DFT results

Formula & Space group & Method & Result \\
\hline
Zr$_{4}$SnSbN$_{2}$ & P$\bar{6}$m2, No. 187 & r²SCAN & nearest neighbours (Zr–N) 2.29 Å; nearest neighbours (Zr–Sb) 2.96 Å; nearest neighbours (Zr–Sn) 3.07 Å \\
RaReH$_{9}$ & P6$_{3}$/mmc, No. 194 & r²SCAN & mean Bader charge (Ra) 1.63 e; mean Bader charge (Re) 1.28 e; mean Bader charge (H) -0.32 e \\